Relaxed structures from a DFT study of Nb on Ge's site in Ge4Se3S (P-1)

They can include metastable forms and reference structures, such as a clean host or a free molecule. Learned potentials proposed many of the starting structures, and made any amorphous part.

A periodic cell (Ge71NbS18Se54, charge -1, atomic moments summing to 1.4 μB), relaxed in r2SCAN+rVV10:
144
Lattice="7.2487 8.5952 -10.8559 7.1351 8.7137 10.8612 10.3895 -8.62 10.8881" pbc="T T T"
S 5.541 6.332 -7.026
Se 7.99 9.172 -6.959
Ge 7.947 6.595 -6.693
Ge 7.544 4.619 -4.113
Ge 10.035 7.592 -4.116
S 6.578 7.832 -3.96
Se 9.123 10.824 -3.971
Se 4.186 4.983 -3.871
Se 10.076 5.033 -3.846
S 12.42 7.977 -3.788
Se 9.471 7.964 -1.661
Se 4.701 2.158 -1.616
Se 10.584 2.16 -1.623
Se 7.102 5.094 -1.636
Se 12.992 5.073 -1.617
Ge 6.93 7.664 -1.566
Se 11.881 10.859 -1.634
Ge 2.174 1.842 -1.419
Ge 8.051 1.846 -1.409
Ge 13.914 1.834 -1.401
Ge 4.6 4.706 -1.374
Ge 12.857 7.623 -1.422
Ge 9.344 10.508 -1.445
Ge 11.757 13.399 -1.447
Ge 10.478 4.694 -1.348
Ge 15.663 12.563 1.347
Ge 6.086 1.045 1.36
Ge 11.986 1.029 1.438
Ge 17.828 1.029 1.419
Ge 8.489 3.904 1.431
Ge 14.312 3.954 1.408
Ge 10.852 6.824 1.358
Ge 16.762 6.763 1.44
Ge 13.295 9.686 1.428
Se 9.463 0.669 1.635
Se 5.96 3.582 1.642
Se 11.803 3.581 1.632
Se 8.339 6.452 1.614
Se 14.216 6.488 1.622
Se 16.66 9.313 1.637
Se 10.763 9.363 1.624
Se 13.143 12.231 1.628
Se 3.578 0.667 1.663
Se 15.579 15.097 1.664
Se 15.375 0.702 1.864
Se 17.697 3.494 1.895
S 4.159 -2.242 3.802
S 10.012 -2.238 3.81
S 3.103 3.538 3.835
S 8.927 3.539 3.801
S 14.618 3.688 3.808
Se 5.383 6.502 3.833
S 7.84 9.329 3.768
S 13.737 9.326 3.796
Se 10.164 12.249 3.835
Se 16.077 12.207 3.844
Se 6.511 0.694 3.855
Se 12.376 0.721 3.926
Se 17.123 6.43 3.927
Se 11.254 6.492 3.859
Ge 6.551 -1.858 4.131
Ge 9.051 1.111 4.128
Ge 11.31 3.934 4.127
Ge 5.479 3.951 4.137
Ge 7.906 6.906 4.101
Ge 13.787 6.902 4.117
Ge 16.137 9.639 4.123
Ge 10.225 9.7 4.109
Ge 12.697 12.62 4.123
Ge 12.398 -1.805 4.175
Ge 3.266 1.111 4.174
Ge 19.615 6.874 4.169
Ge 15.064 1.376 4.303
Ge 16.95 3.666 4.334
Nb 17.106 1.576 6.025
Ge 14.607 -1.059 6.634
Ge 8.663 -1.015 6.746
Ge 5.109 1.814 6.737
Ge 10.93 1.815 6.738
Ge 19.377 4.72 6.672
Ge 6.191 -3.986 6.751
Ge 12.062 -4.004 6.775
Ge 7.566 4.767 6.752
Ge 13.363 4.822 6.763
Ge 9.898 7.57 6.758
Ge 15.738 7.626 6.754
Ge 21.66 7.574 6.784
Ge 12.367 10.538 6.753
Ge 18.251 10.523 6.754
Se 8.712 -3.575 7.023
Se 7.637 2.218 7.024
Se 13.418 2.262 6.993
S 15.751 5.224 7.037
Se 12.423 7.983 7.033
Se 18.291 7.979 7.029
S 11.04 -0.627 7.062
S 9.953 5.146 7.08
S 21.763 5.165 7.077
S 14.751 10.905 7.084
S 20.64 10.902 7.087
Se 16.467 2.196 8.651
Se 14.058 -0.676 9.145
Se 8.138 -0.669 9.231
Se 10.541 2.238 9.246
Se 7.045 5.123 9.24
Se 18.807 5.072 9.168
Se 9.204 -6.435 9.285
Se 11.628 -3.536 9.271
Ge 16.287 4.633 9.32
Se 12.903 5.119 9.263
Se 9.461 8.012 9.254
Se 15.333 8.019 9.257
Se 21.214 8.005 9.284
Ge 11.533 -0.975 9.418
Ge 14.072 1.862 9.409
Ge 9.114 -3.886 9.528
Ge 8.038 1.871 9.526
Ge 10.383 4.777 9.45
Ge 18.694 7.596 9.521
Ge 6.947 7.657 9.514
Ge 12.822 7.653 9.539
Ge 15.349 -1.806 12.215
Ge 14.298 3.972 12.208
Ge 20.17 3.995 12.218
Ge 11.937 1.055 12.298
Ge 17.81 1.058 12.28
Ge 10.859 6.839 12.304
Ge 16.731 6.84 12.302
Ge 12.967 -4.731 12.387
Ge 22.616 6.87 12.387
Se 12.837 -2.187 12.529
Se 15.277 0.74 12.466
Se 11.782 3.604 12.489
Se 17.652 3.606 12.459
Se 14.201 6.514 12.502
Se 20.091 6.536 12.544
S 12.364 0.718 14.669
Se 14.695 3.637 14.721
Ge 14.752 1.081 14.968
Ge 11.349 4.039 14.98
Ge 17.223 4.053 14.964
Ge 16.873 1.927 17.652
Se 16.94 -0.622 17.9
S 19.257 2.286 17.959

A periodic cell (Ge71NbS18Se54, charge -3), relaxed in r2SCAN+rVV10:
144
Lattice="7.2487 8.5952 -10.8559 7.1351 8.7137 10.8612 10.3895 -8.62 10.8881" pbc="T T T"
S 5.549 6.315 -7.025
Se 8.025 9.137 -6.841
Ge 7.966 6.558 -6.689
Ge 12.305 10.416 -4.159
Ge 7.521 4.658 -4.141
Ge 9.992 7.626 -4.104
S 6.607 7.775 -3.973
Se 9.161 10.82 -3.973
Se 10.049 5.055 -3.864
S 12.389 7.992 -3.806
Se 4.682 2.168 -1.611
Se 10.558 2.173 -1.63
Se 7.081 5.096 -1.634
Se 12.962 5.086 -1.636
Ge 6.899 7.659 -1.56
Se 9.445 7.983 -1.639
Se 11.869 10.875 -1.635
Ge 13.902 1.842 -1.395
Ge 2.146 1.862 -1.409
Ge 8.017 1.874 -1.428
Ge 4.576 4.718 -1.376
Ge 10.447 4.708 -1.368
Ge 12.832 7.639 -1.442
Ge 9.34 10.538 -1.426
Ge 11.74 13.409 -1.444
Ge 15.671 12.557 1.348
Ge 6.097 1.03 1.365
Ge 11.997 0.998 1.45
Ge 8.509 3.876 1.446
Ge 14.361 3.906 1.429
Ge 10.868 6.8 1.37
Ge 16.778 6.76 1.445
Ge 13.315 9.665 1.435
Ge 17.845 1.019 1.5
Se 9.453 0.651 1.596
Se 5.976 3.566 1.645
Se 11.823 3.561 1.607
Se 8.351 6.431 1.62
Se 14.226 6.465 1.596
Se 10.777 9.343 1.632
Se 16.66 9.327 1.588
Se 13.15 12.215 1.629
Se 3.58 0.665 1.663
Se 15.572 15.093 1.666
Se 15.4 0.701 1.932
Se 17.692 3.476 1.964
S 4.152 -2.242 3.795
S 9.981 -2.246 3.789
Se 6.55 0.677 3.846
S 3.111 3.522 3.839
S 8.961 3.506 3.802
S 14.62 3.685 3.806
Se 5.39 6.484 3.839
S 7.846 9.317 3.753
S 13.773 9.283 3.788
Se 10.168 12.245 3.836
Se 16.091 12.174 3.828
Se 12.308 0.709 3.923
Se 11.284 6.456 3.857
Se 17.11 6.507 3.917
Ge 6.555 -1.866 4.102
Ge 9.105 1.068 4.098
Ge 5.473 3.919 4.134
Ge 11.355 3.889 4.101
Ge 7.906 6.892 4.103
Ge 13.829 6.853 4.09
Ge 16.185 9.58 4.084
Ge 10.229 9.7 4.111
Ge 12.714 12.62 4.119
Ge 12.37 -1.781 4.169
Ge 3.302 1.085 4.174
Ge 19.573 6.906 4.166
Ge 15.187 1.419 4.461
Ge 16.922 3.525 4.5
Nb 17.168 1.522 6.063
Ge 14.635 -1.028 6.591
Ge 19.365 4.704 6.635
Ge 6.172 -3.973 6.734
Ge 8.637 -0.998 6.74
Ge 18.226 10.537 6.749
Ge 12.046 -3.996 6.769
Ge 10.885 1.841 6.757
Ge 7.553 4.775 6.753
Ge 13.357 4.827 6.76
Ge 9.877 7.58 6.76
Ge 15.712 7.637 6.76
Ge 21.649 7.574 6.784
Ge 12.338 10.555 6.754
Se 8.693 -3.562 7.019
Se 14.554 -3.637 7.015
Se 7.602 2.23 7.011
Se 13.359 2.272 7.012
Se 12.397 7.993 7.031
Se 18.273 7.99 7.032
S 11.01 -0.614 7.067
S 9.944 5.158 7.08
S 21.763 5.174 7.075
S 15.738 5.252 7.055
S 14.717 10.924 7.071
S 20.616 10.917 7.086
Se 16.475 2.173 8.611
Se 14.048 -0.666 9.117
Se 18.794 5.069 9.145
Se 8.113 -0.651 9.224
Se 7.029 5.126 9.243
Se 9.19 -6.431 9.273
Se 11.616 -3.524 9.268
Se 10.505 2.256 9.258
Ge 16.283 4.612 9.317
Se 12.883 5.129 9.255
Se 9.441 8.032 9.259
Se 15.31 8.043 9.256
Se 21.203 8.012 9.287
Ge 11.528 -0.96 9.418
Ge 14.073 1.865 9.402
Ge 9.099 -3.88 9.532
Ge 7.994 1.894 9.511
Ge 10.361 4.794 9.453
Ge 18.684 7.589 9.523
Ge 6.927 7.668 9.527
Ge 12.801 7.664 9.532
Ge 15.345 -1.829 12.221
Ge 14.297 3.964 12.184
Ge 20.183 3.988 12.216
Ge 17.824 1.039 12.26
Ge 11.938 1.063 12.274
Ge 10.849 6.843 12.3
Ge 16.723 6.826 12.278
Ge 12.922 -4.744 12.393
Se 17.661 3.59 12.441
Ge 22.62 6.904 12.391
Se 12.828 -2.185 12.533
Se 15.284 0.724 12.452
Se 11.782 3.611 12.465
Se 14.191 6.502 12.472
Se 20.084 6.53 12.544
S 12.36 0.754 14.647
Se 14.696 3.623 14.698
Ge 17.22 4.053 14.943
Ge 14.747 1.071 14.951
Ge 11.341 4.032 14.958
Ge 16.841 1.943 17.636
Se 16.926 -0.604 17.903
S 19.224 2.292 17.958

A periodic cell (Ge71NbS18Se54, charge -2, atomic moments summing to 0.7 μB), relaxed in r2SCAN+rVV10:
144
Lattice="7.2487 8.5952 -10.8559 7.1351 8.7137 10.8612 10.3895 -8.62 10.8881" pbc="T T T"
S 5.549 6.327 -7.037
Se 8.034 9.136 -6.914
Ge 7.963 6.576 -6.707
Ge 7.535 4.63 -4.125
Ge 10.02 7.607 -4.123
S 6.572 7.797 -3.979
Se 9.162 10.832 -3.985
Se 4.175 4.975 -3.876
Se 10.066 5.043 -3.86
S 12.413 7.981 -3.798
Se 9.458 7.98 -1.667
Se 4.694 2.159 -1.621
Se 10.58 2.17 -1.629
Se 7.098 5.09 -1.64
Se 12.985 5.074 -1.634
Ge 6.916 7.662 -1.583
Se 11.883 10.864 -1.643
Ge 9.341 10.524 -1.457
Ge 13.918 1.836 -1.401
Ge 2.157 1.854 -1.425
Ge 8.045 1.854 -1.42
Ge 4.594 4.704 -1.377
Ge 10.469 4.703 -1.365
Ge 12.85 7.625 -1.437
Ge 11.758 13.404 -1.45
Ge 15.671 12.56 1.343
Ge 6.094 1.034 1.36
Ge 11.994 1.012 1.446
Ge 17.828 1.037 1.424
Ge 8.5 3.893 1.432
Ge 14.341 3.927 1.378
Ge 10.861 6.819 1.356
Ge 16.781 6.76 1.446
Ge 13.306 9.672 1.418
Se 3.583 0.666 1.647
Se 9.455 0.66 1.608
Se 5.974 3.571 1.63
Se 11.82 3.572 1.612
Se 8.347 6.445 1.607
Se 14.228 6.468 1.599
Se 16.668 9.325 1.602
Se 10.769 9.357 1.617
Se 13.151 12.214 1.62
Se 15.58 15.092 1.649
Se 15.391 0.712 1.885
Se 17.692 3.482 1.911
S 7.847 9.326 3.75
S 4.154 -2.241 3.793
S 9.992 -2.237 3.792
Se 6.531 0.684 3.847
S 3.111 3.527 3.817
S 8.951 3.521 3.795
S 14.619 3.683 3.784
Se 5.384 6.491 3.824
Se 11.271 6.476 3.846
S 13.761 9.306 3.782
Se 16.086 12.19 3.831
Se 10.171 12.253 3.823
Se 12.335 0.72 3.924
Se 17.114 6.476 3.922
Ge 6.551 -1.864 4.106
Ge 9.083 1.088 4.105
Ge 5.476 3.935 4.12
Ge 11.333 3.914 4.107
Ge 7.905 6.899 4.091
Ge 13.809 6.88 4.089
Ge 16.166 9.608 4.092
Ge 10.23 9.705 4.099
Ge 12.707 12.626 4.11
Ge 12.38 -1.783 4.174
Ge 3.291 1.093 4.16
Ge 19.585 6.892 4.162
Ge 15.144 1.439 4.41
Ge 16.888 3.564 4.453
Nb 17.17 1.535 6.012
Ge 14.596 -1.066 6.625
Ge 6.184 -3.979 6.732
Ge 8.653 -1.007 6.738
Ge 5.104 1.817 6.721
Ge 10.908 1.826 6.746
Ge 19.389 4.728 6.655
Ge 7.566 4.771 6.747
Ge 13.378 4.815 6.75
Ge 18.243 10.533 6.746
Ge 12.053 -3.999 6.768
Ge 9.889 7.58 6.752
Ge 15.727 7.639 6.754
Ge 12.361 10.54 6.751
Se 8.703 -3.57 7.016
Se 7.631 2.224 7.015
Se 13.391 2.254 6.998
S 15.76 5.245 7.039
Se 12.412 7.983 7.024
Se 18.286 7.986 7.024
S 11.028 -0.622 7.062
S 9.954 5.158 7.074
S 21.774 5.173 7.07
S 14.741 10.911 7.076
S 20.633 10.912 7.082
Se 16.495 2.169 8.617
Se 14.05 -0.675 9.137
Se 8.128 -0.659 9.222
Se 7.043 5.13 9.233
Se 12.9 5.119 9.246
Se 18.807 5.08 9.153
Se 9.456 8.024 9.25
Se 9.204 -6.437 9.254
Se 11.625 -3.532 9.265
Se 10.533 2.249 9.252
Ge 16.296 4.611 9.305
Se 15.328 8.025 9.256
Se 21.218 8.007 9.279
Ge 11.525 -0.969 9.419
Ge 14.092 1.861 9.395
Ge 10.379 4.787 9.445
Ge 9.11 -3.891 9.527
Ge 8.024 1.884 9.517
Ge 18.695 7.603 9.517
Ge 6.941 7.67 9.514
Ge 12.816 7.653 9.526
Ge 15.34 -1.82 12.21
Ge 14.298 3.968 12.188
Ge 20.177 4.007 12.209
Ge 11.944 1.061 12.275
Ge 17.817 1.051 12.263
Ge 10.857 6.84 12.294
Ge 16.729 6.833 12.283
Ge 12.928 -4.743 12.366
Se 17.657 3.6 12.44
Ge 22.619 6.906 12.376
Se 12.83 -2.187 12.525
Se 15.283 0.731 12.451
Se 11.781 3.607 12.465
Se 14.198 6.508 12.476
Se 20.089 6.541 12.543
S 12.361 0.741 14.647
Se 14.7 3.631 14.701
Ge 17.224 4.056 14.945
Ge 14.748 1.077 14.951
Ge 11.347 4.035 14.957
Ge 14.412 -1.017 17.632
Ge 16.861 1.935 17.619
Se 16.937 -0.611 17.892
S 19.241 2.292 17.945

A periodic cell (Ge71NbS18Se54, atomic moments summing to 2 μB), relaxed in r2SCAN+rVV10:
144
Lattice="7.2487 8.5952 -10.8559 7.1351 8.7137 10.8612 10.3895 -8.62 10.8881" pbc="T T T"
S 5.503 6.342 -7.064
Se 7.92 9.212 -6.981
Ge 7.895 6.629 -6.703
Ge 7.535 4.618 -4.137
Ge 10.017 7.592 -4.143
Se 9.08 10.835 -3.994
Se 10.066 5.035 -3.872
S 12.404 7.975 -3.813
Se 7.099 5.093 -1.659
Se 9.452 7.967 -1.686
Se 11.873 10.851 -1.656
Se 4.691 2.16 -1.64
Se 10.575 2.162 -1.64
Se 12.983 5.07 -1.641
Ge 6.915 7.664 -1.588
Ge 9.331 10.506 -1.47
Ge 11.752 13.387 -1.455
Ge 2.166 1.839 -1.446
Ge 8.045 1.842 -1.427
Ge 13.91 1.835 -1.433
Ge 4.6 4.703 -1.383
Ge 10.467 4.698 -1.374
Ge 12.842 7.619 -1.448
Ge 6.052 1.05 1.332
Ge 14.284 3.965 1.32
Ge 10.83 6.832 1.324
Ge 15.64 12.576 1.33
Ge 17.803 1.031 1.397
Ge 11.982 1.053 1.378
Ge 8.468 3.915 1.4
Ge 16.73 6.745 1.386
Ge 13.273 9.693 1.398
Se 3.546 0.669 1.647
Se 9.482 0.668 1.65
Se 5.941 3.585 1.616
Se 11.788 3.589 1.612
Se 8.321 6.459 1.597
Se 14.196 6.488 1.608
Se 10.747 9.366 1.605
Se 13.124 12.236 1.612
Se 16.659 9.276 1.658
Se 15.564 15.107 1.655
Se 15.338 0.679 1.777
Se 17.7 3.519 1.799
S 14.656 3.642 3.721
S 4.149 -2.247 3.787
S 10.038 -2.24 3.801
Se 6.483 0.704 3.832
S 3.075 3.55 3.794
S 8.902 3.559 3.78
Se 5.368 6.506 3.81
Se 11.23 6.499 3.833
S 7.828 9.331 3.753
S 13.703 9.332 3.776
Se 16.057 12.216 3.832
Se 10.149 12.254 3.812
Se 12.416 0.711 3.913
Se 17.128 6.375 3.923
Ge 6.538 -1.857 4.112
Ge 12.43 -1.876 4.146
Ge 8.996 1.139 4.134
Ge 5.456 3.958 4.11
Ge 11.281 3.95 4.116
Ge 7.894 6.911 4.088
Ge 13.753 6.913 4.11
Ge 10.21 9.705 4.093
Ge 16.091 9.674 4.134
Ge 12.677 12.632 4.109
Ge 3.215 1.135 4.159
Ge 14.878 1.297 4.195
Ge 16.985 3.852 4.218
Nb 17.047 1.613 6.021
Ge 6.181 -3.984 6.724
Ge 14.566 -1.074 6.671
Ge 8.653 -1.015 6.726
Ge 5.097 1.809 6.715
Ge 10.922 1.813 6.734
Ge 19.373 4.745 6.694
Ge 7.563 4.763 6.73
Ge 13.373 4.811 6.745
Ge 9.89 7.564 6.734
Ge 15.726 7.622 6.743
Ge 12.36 10.53 6.732
Ge 18.237 10.521 6.734
Ge 12.05 -4.008 6.752
S 16.938 -0.76 6.906
Se 8.705 -3.573 6.997
Se 14.568 -3.626 7.002
S 11.033 -0.627 7.044
Se 7.626 2.213 7.002
Se 13.424 2.248 6.968
S 15.762 5.215 7.015
Se 12.418 7.976 7.003
Se 18.278 7.978 7.003
S 9.951 5.141 7.053
S 21.748 5.155 7.062
S 14.743 10.907 7.064
S 20.627 10.904 7.061
Se 16.45 2.206 8.664
Se 11.619 -3.542 9.243
Se 8.124 -0.67 9.213
Se 14.034 -0.681 9.156
Se 10.537 2.233 9.235
Se 7.036 5.112 9.22
Se 12.896 5.113 9.235
Se 18.799 5.079 9.171
Se 9.457 8.009 9.228
Se 15.328 8.016 9.239
Se 9.194 -6.434 9.255
Ge 16.276 4.643 9.316
Se 21.208 8.006 9.251
Ge 11.505 -0.982 9.4
Ge 14.052 1.865 9.402
Ge 10.374 4.774 9.429
Ge 9.104 -3.891 9.496
Ge 8.032 1.866 9.505
Ge 6.945 7.646 9.495
Ge 12.815 7.647 9.512
Ge 18.689 7.609 9.495
Ge 15.344 -1.8 12.185
Ge 14.283 3.972 12.19
Ge 20.15 3.983 12.189
Ge 12.98 -4.724 12.333
Ge 11.933 1.039 12.292
Ge 17.799 1.061 12.263
Ge 10.843 6.839 12.29
Ge 16.738 6.838 12.292
Ge 22.605 6.84 12.332
Se 15.266 0.742 12.45
Se 17.635 3.609 12.444
Se 12.828 -2.182 12.498
Se 11.766 3.589 12.477
Se 14.205 6.517 12.486
Se 20.081 6.525 12.507
S 12.361 0.68 14.662
Se 14.685 3.638 14.703
Ge 12.434 -1.75 15.003
Ge 14.751 1.081 14.957
Ge 11.341 4.036 14.966
Ge 17.217 4.043 14.955
Ge 14.408 -1.027 17.616
Ge 16.864 1.921 17.625
Se 16.933 -0.628 17.881
S 19.25 2.285 17.934

A periodic cell (Ge31NbS8Se24, charge +3), relaxed in r2SCAN+rVV10 with forces of up to 0.20 eV/Å left:
64
Lattice="-11.7588 0.0165 -0.0215 3.5389 -2.9523 -10.8487 -3.7098 -11.5476 0.0072" pbc="T T T"
Ge -3.582 -10.467 -9.629
Ge -5.953 -13.392 -9.462
Ge -1.098 -7.714 -9.485
Ge -6.983 -7.552 -9.507
Ge -11.731 -13.441 -9.388
Ge -9.319 -10.545 -9.392
Se -3.618 -7.955 -9.291
Ge 1.37 -4.863 -9.349
Ge -4.544 -4.697 -9.344
Se -6.056 -10.87 -9.192
Se -9.481 -8.001 -9.203
Se -1.148 -5.194 -9.165
Se -2.465 -13.833 -9.118
Se -0.114 -10.945 -9.116
Se -7.062 -5.028 -9.094
Se -8.401 -13.739 -8.946
S -3.141 -10.839 -7.198
S -8.933 -10.772 -6.999
Se -6.541 -7.916 -7.01
S -10.026 -5.16 -7.005
S -4.049 -5.146 -7.017
Se -0.659 -8.108 -6.909
Se -1.634 -2.235 -6.932
Ge -2.936 -13.156 -6.773
Ge -0.822 -10.586 -6.764
Ge -4.01 -7.581 -6.762
Se -7.733 -2.114 -6.814
Ge -6.531 -10.434 -6.674
Ge -9.859 -7.602 -6.691
Ge -1.659 -4.818 -6.686
Ge -7.689 -4.733 -6.567
Ge -8.921 -13.12 -6.428
Nb -12.893 -12.485 -4.505
Ge -1.889 -7.118 -4.297
Ge -5.375 -4.027 -4.296
Ge -2.976 -1.315 -4.323
Ge -7.878 -6.856 -4.174
Ge -4.264 -9.852 -4.138
Ge -10.232 -9.458 -4.081
Ge 0.18 -3.986 -4.066
Se -10.418 -12.063 -4.001
S -9.185 -3.319 -3.999
Se -5.37 -6.531 -3.878
Se -4.036 -12.388 -3.824
S -1.822 -9.703 -3.843
S -7.852 -9.266 -3.832
Se -11.242 -6.486 -3.82
S -3.006 -3.676 -3.831
Se -6.057 -3.489 -1.839
Se -9.317 -0.772 -1.824
Se -3.548 -0.707 -1.832
Se -4.823 -9.433 -1.675
Se -2.427 -6.609 -1.727
Se -8.365 -6.319 -1.695
Se -10.705 -9.32 -1.572
Ge -8.547 -3.771 -1.584
Se -11.864 -3.648 -1.568
Ge -7.359 -9.737 -1.493
Ge -6.059 -1.01 -1.487
Ge -13.199 -9.782 -1.431
Ge -4.919 -6.895 -1.396
Ge -2.628 -4.069 -1.414
Ge -10.839 -6.769 -1.284
Ge -0.052 -1.135 -1.25

A periodic cell (Ge31NbS8Se24, charge +1, atomic moments summing to 1.4 μB), relaxed in r2SCAN+rVV10 with forces of up to 0.14 eV/Å left:
64
Lattice="-11.7588 0.0165 -0.0215 3.5389 -2.9523 -10.8487 -3.7098 -11.5476 0.0072" pbc="T T T"
Ge -11.761 -13.412 -9.532
Ge -5.832 -13.406 -9.473
Ge -3.52 -10.509 -9.499
Ge -1.074 -7.718 -9.457
Ge -6.952 -7.647 -9.532
Ge -9.324 -10.604 -9.396
Ge -4.451 -4.781 -9.377
Ge 1.398 -4.849 -9.373
Se -6.015 -10.881 -9.185
Se -9.454 -8.061 -9.223
Se -3.595 -7.991 -9.191
Se -6.995 -5.102 -9.24
Se -8.32 -13.798 -9.139
Se -2.444 -13.843 -9.061
Se -0.102 -10.942 -9.07
Se -1.115 -5.188 -9.139
S -3.103 -10.87 -7.097
S -8.876 -10.891 -7.021
Se -6.549 -7.929 -7.008
S -9.9 -5.224 -7.043
S -4.031 -5.122 -7.007
Se -7.53 -2.259 -6.97
Se -0.644 -8.089 -6.929
Se -1.647 -2.215 -6.947
Ge -2.902 -13.208 -6.655
Ge -0.775 -10.595 -6.66
Ge -6.501 -10.477 -6.673
Ge -9.851 -7.652 -6.706
Ge -4.016 -7.534 -6.67
Ge -7.515 -4.873 -6.748
Ge -1.63 -4.77 -6.653
Ge -8.712 -13.292 -6.612
Nb -8.805 -1.424 -4.77
Ge -10.206 -9.74 -4.156
Ge 0.349 -4.054 -4.152
Ge -7.907 -6.955 -4.125
Ge -2.105 -6.882 -4.082
Ge -5.41 -3.968 -4.126
Ge -3.163 -1.112 -4.088
Ge -4.449 -9.678 -4.046
Se -10.099 -12.291 -3.928
S -8.993 -3.655 -3.896
Se -4.375 -12.233 -3.839
S -7.834 -9.354 -3.778
S -2.056 -9.272 -3.796
Se -11.326 -6.541 -3.824
Se -5.394 -6.518 -3.812
S -3.047 -3.539 -3.76
Se -9.383 -0.704 -2.196
Se -10.762 -9.38 -1.672
Se -11.819 -3.566 -1.688
Se -8.373 -6.451 -1.631
Se -2.5 -6.435 -1.577
Se -5.971 -3.587 -1.644
Se -3.578 -0.671 -1.595
Ge -13.267 -9.816 -1.529
Se -4.916 -9.343 -1.544
Ge -8.466 -3.921 -1.462
Ge -7.444 -9.686 -1.388
Ge -2.59 -3.887 -1.388
Ge -6.107 -1.05 -1.387
Ge -0.037 -1.049 -1.427
Ge -10.881 -6.851 -1.328
Ge -5.003 -6.798 -1.301

A periodic cell (Ge31NbS8Se24, charge +1, atomic moments summing to 1.4 μB), relaxed in r2SCAN+rVV10 with forces of up to 0.21 eV/Å left:
64
Lattice="-11.7588 0.0165 -0.0215 3.5389 -2.9523 -10.8487 -3.7098 -11.5476 0.0072" pbc="T T T"
Ge -3.552 -10.5 -9.585
Ge -5.962 -13.406 -9.516
Ge -1.107 -7.693 -9.495
Ge -6.994 -7.548 -9.514
Ge -11.779 -13.447 -9.369
Ge -9.312 -10.55 -9.406
Ge 1.344 -4.842 -9.369
Ge -4.596 -4.719 -9.407
Se -3.615 -7.979 -9.275
Se -2.519 -13.835 -9.163
Se -8.46 -13.738 -9.151
Se -6.045 -10.869 -9.237
Se -9.489 -8.008 -9.223
Se -0.109 -10.94 -9.114
Se -1.171 -5.188 -9.144
Se -7.1 -5.035 -9.097
S -3.144 -10.874 -7.177
S -4.116 -5.116 -7.053
S -8.882 -10.821 -7.03
Se -6.538 -7.935 -7.014
S -10.029 -5.154 -7.012
Se -1.803 -2.221 -6.989
Se -0.659 -8.113 -6.925
Ge -0.826 -10.6 -6.754
Ge -4.027 -7.538 -6.762
Se -7.718 -2.108 -6.805
Ge -3.029 -13.266 -6.738
Ge -6.482 -10.465 -6.72
Ge -9.862 -7.595 -6.698
Ge -1.749 -4.758 -6.67
Ge -8.838 -13.203 -6.585
Ge -7.695 -4.716 -6.523
Nb -12.688 -12.387 -4.523
Ge -1.857 -7.134 -4.34
Ge 0.375 -3.932 -4.172
Ge -3.092 -1.189 -4.156
Ge -4.262 -9.835 -4.141
Ge -10.149 -9.587 -4.12
Ge -7.867 -6.861 -4.15
Ge -5.445 -3.925 -4.135
S -9.029 -3.369 -3.956
Se -10.146 -12.108 -3.925
Se -11.205 -6.476 -3.883
Se -5.369 -6.459 -3.854
Se -4.249 -12.345 -3.813
S -1.807 -9.743 -3.849
S -7.769 -9.264 -3.809
S -3.059 -3.59 -3.808
Se -2.401 -6.588 -1.771
Se -9.347 -0.766 -1.844
Se -4.801 -9.384 -1.666
Se -8.36 -6.32 -1.691
Se -11.837 -3.616 -1.663
Se -6.02 -3.48 -1.68
Se -3.541 -0.669 -1.673
Se -10.691 -9.309 -1.625
Ge -7.332 -9.68 -1.455
Ge -8.549 -3.75 -1.544
Ge -13.175 -9.815 -1.412
Ge -4.883 -6.861 -1.387
Ge -10.844 -6.762 -1.358
Ge -2.58 -4.054 -1.449
Ge -6.071 -0.962 -1.402
Ge -0.077 -1.112 -1.294
